Calculated properties

Task: estimate the DFT (r2SCAN) result for Pr2BC2 [I4/mmm, no. 139].
Answer: V/N 17 A^3/atom